DFT results

formula, case, method, remark, result
B4 ZnO, "H at an interstitial site paired with H at an interstitial site, q = 0", r2SCAN, -, mean Bader charge per atom for 3 Zn atoms lying 2.1 Å from the defect center 1.28 e; mean Bader charge per atom for 3 O atoms lying 2.3 Å from the defect center -1.27 e; mean Bader charge per atom for 3 O atoms lying 2.4 Å from the defect center -1.27 e; mean Bader charge per atom for 3 Zn atoms lying 2.6 Å from the defect center 1.27 e; mean Bader charge per atom for 2 Zn atoms lying 3.9 Å from the defect center 1.27 e
bare a-InGaZnO4 surface, "surface Zn atom (bonded to 3 O, and to C and Zn of the adsorbate; 1.4 Å below the adsorbate-free surface's top heavy atom) beside intact adsorbed ZnEt2, at a coverage of 0.86/nm²", r2SCAN on r2SCAN+rVV10 geometries, "one small patch, and a learned potential made the glass; at best metastable, as a reacted form is lower", "net Bader charge of the zinc atom in the ground state 1.19 e; Bader charge on Zn in the core-hole state, including the charge of the hole 1.74 e"